Calculated properties

[LAK on r2SCAN geometries] amorphous Ga-Zn oxide (Ga:Zn = 1:2), Zn atom (bonded to 5 O at 1.90 to 2.40 Å), defect-free, quenched sample 1 (remark: such values missed their lab check; a learned potential made the glass): quadrupole coupling C_Q of ⁶⁷Zn = -22.7 MHz
[HSE06 on r2SCAN geometries] GaAs (space group F-43m) doped with 6.9×10²⁰ cm⁻³ Zn occupying 3.12% of the Ga sublattice, periodic neutral impurities, r2SCAN lattice of the undoped host, spin-orbit coupling neglected (remark: not checked against measurements): Fermi level below the valence band edge (undoped host with as many holes in jellium) = 0.232 eV
[rev-vdW-DF2 on r2SCAN+rVV10 geometries] amorphous Si2N2O, reaction Si-O + NH3 → Si-NH2 + H-O of one molecule with one Si-O bond, at one 1.67 Å bond picked for a low product, with the attacked Si bonded to 2 O and 2 N, and the leaving O to 2 Si at an angle of 89° to the bond (remark: barely checked against measurements; a learned potential made the glass; probably about 0.2 eV too low, to judge by coupled cluster on molecules; a higher saddle may lie on the way): transition-state energy (relative to the free gas and the empty glass) = 2.39 eV, activation barrier (from the molecule's lowest state beside the bond) = 1.81 eV
[PBEsol ΔSCF on r2SCAN geometries] 4H-SiC in P63mc, O on C's site next to interstitial H, 4H polytype, charge +1, on the C site with 4 Si at 1.88 to 1.90 Å, atom: Si with 1 H at 1.77 Å, 3 C at 1.87 to 1.88 Å and 1 O at 1.97 Å, 1.8 Å from the defect (remark: such values missed their lab check; the frozen core may make Si's shifts 10 to 20% too large): core-level Si 2p binding-energy shift (relative to the same site in the perfect crystal) = 1.27 eV, core-level Si 2p binding-energy shift (relative to the mean over Si's sites in the perfect crystal) = 1.25 eV
[PBE0-D3(BJ)] gaseous NbO(NMe2)3: Nb-O distance (centre to ligand) = 1.702 Å, Nb-N distance (centre to ligand) = 1.991 Å, intrinsic atomic orbital charge on the central Nb = 1.50 e, Bader charge on the central Nb = 2.50 e
[PBE0-D3(BJ)] gas-phase reaction Ta(OEt)5 + H2S → Ta(OEt)4(SH) + EtOH (remark: not checked against measurements; the saddle lies below the separated products; the barrier from the reactants' complex may be much higher): activation enthalpy at 298 K (one step, from separated reactants) = 2.0 kJ/mol, activation entropy at 298 K and 1 bar (one step, from separated reactants) = -165 J/(mol K)
[transition-state theory on ωB97M(2)//PBE0-D3(BJ)] gas-phase reaction PH2(OiPr) → PH + iPrOH (remark: not checked against measurements; the products need a change of spin): log10 of the high-pressure rate constant in s⁻¹ (200 °C) = -15.9, log10 of the high-pressure rate constant in s⁻¹ (300 °C) = -10.7, log10 of the high-pressure rate constant in s⁻¹ (400 °C) = -7.1
[HSE06-D3(BJ)//r2SCAN+rVV10] (001) facet of CuCl2, reaction Cu* + Cl* + CH3OH(g) → Cu(OCH3)* + HCl(g) at a top Cu atom (originally bonded to 4 Cl), 1.67 nm² slab cell (remark: not checked against measurements; a lower magnetic state may exist; its electronic state is in doubt): reaction energy of the ligand's uptake = 0.40 eV
[ωB97M-V without VV10//ωB97X-D3(BJ)] gaseous ZrEt, name: ethylzirconium (remark: a ground state's spin is unsure): dipole moment = 0.17 D
[HISS + transition-state theory with a kT/h prefactor] normal Hf-O bond near the interface of a-HfO2 on a-In2O3, 1.5 Å into the amorphous HfO2 from interface 2, total charge 0, reaction: Hf-O + H2O → Hf-OH + H-O (remark: one path at one site in one model; the bonds that change differ from those named; not checked against measurements): log10 of the zero-point-corrected forward rate per second (at 125 °C) = 0.7, log10 of the zero-point-corrected forward rate per second (at 400 °C) = 5.9, log10 of the zero-point-corrected reverse rate per second (at 125 °C) = 9.2, log10 of the zero-point-corrected reverse rate per second (at 400 °C) = 10.9
[DFT (LDA)] Ca-Ge co-doped wurtzite GaN with 25% Ca and 25% Ge on the cation sites, fully relaxed, single Ga24Ca12Ge12N48 SQS, single domain (remark: not checked against measurements): elastic constant C11 = 237 GPa, elastic constant C12 = 119 GPa, elastic constant C13 = 106 GPa, elastic constant C33 = 241 GPa, elastic constant C44 = 67 GPa
[ωB97M-V//PBE0-D3(BJ)] gas-phase reaction Mg(OEt)2 → MgH(OEt) + MeCHO (remark: not checked against measurements; the saddle lies below the separated products): activation enthalpy at 298 K (one step) = 128.6 kJ/mol, Gibbs energy of activation at 298 K and 1 bar (one step) = 129 kJ/mol, Gibbs energy of activation at 500 K and 1 bar (one step) = 127 kJ/mol, Gibbs energy of activation at 700 K and 1 bar (one step) = 126 kJ/mol
[r2SCAN+rVV10] a-MoO3 with 4.1 OH/nm² (Mo native oxide model), inhibitor layer of butanethiol (bound by BuSH + OH* → C4H9S* + H2O), 1.46 nm² supercell, coverage of 0.7 molecules/nm² (remark: one patch of a glass that a learned potential made; this layer may not form): mean length of the S-Mo bonds to the surface = 2.55 Å, mean Bader charge of a molecule's largest adsorbed fragment = -0.27 e, change in the cell's dipole moment from the uninhibited surface (positive if its positive end points outward) = 0.25 e Å
[DFT (r2SCAN)] W at the Σ11 (332)[1-10] symmetric tilt grain boundary in bcc Mo, substituting for Mo 3.8 Å from the boundary plane, one solute atom per 0.93 nm² (remark: this method missed its lab check): segregation energy from a substitutional site in bulk Mo (negative if bound) = 0.01 eV
[hybrid DFT (HSE06)] H_i near the a-Al2O3/a-InGaZn4O7 interface, amorphous InGaZn4O7 layer, 3.9 Å away from interface 2, bonded to 1 oxygen when the charge is +1, and to 1 indium and 1 zinc when it is -1 (remark: one site in one model; one charge is only metastable; includes a wider rearrangement of the stack; its depth differs with its charge; this method missed its lab check): transition level above valence band of amorphous InGaZn4O7 (+1/0) = 4.85 eV, transition level below conduction band of amorphous InGaZn4O7 (+1/0) = -2.38 eV, transition level above valence band of amorphous Al2O3 (+1/0) = 5.06 eV, transition level below conduction band of amorphous Al2O3 (+1/0) = 0.37 eV
[PBEsol ΔSCF on HSE06 geometries] SiO2 on Si0.75Ge0.25(001) pseudomorphic to Si, Si atom (bonded to 3 Si at 2.36 to 2.44 Å and 1 Ge at 2.66 Å; 2.2 Å from the defect's centre; 2.3 Å into the Si0.75Ge0.25 from the interface) at a Ge vacancy (charge 0; 0.5 Å into the Si0.75Ge0.25 from the interface) in a stack (remark: atoms' shifts narrowly missed their lab check; one small model of the interface; the alloy is an ordered stand-in; atoms move off their sites; the frozen core made Si's shifts 12% too large in test molecules): core-level Si 2p binding-energy shift (relative to the mean line inside the Si0.75Ge0.25 without the defect) = 0.08 eV, initial-state part of the Si 2p shift (relative to the mean line inside the Si0.75Ge0.25 without the defect) = 0.25 eV, final-state (screening) part of the Si 2p shift (relative to the mean line inside the Si0.75Ge0.25 without the defect) = -0.17 eV